H4CoO2Br2 (space group C2/m), I substituting for Br, 1 in 6 by r2SCAN0 (remark: doubtful) -> theoretical largest gap near EF 5.203 eV
NiMoNb3Ti (space group I4/mmm) by hybrid DFT (HSE06) (remark: doubtful: the cell and its end members may not have kept one structure) -> formation energy referenced to the P4/mmm phases of Ti4MoNi and Nb4MoNi -62.13 meV/atom